MACE-MPA-0 (machine-learned potential) predicts that Li₅TaS₅ (space group C2/m, #12) has an enthalpy of formation of -1.18 eV per atom.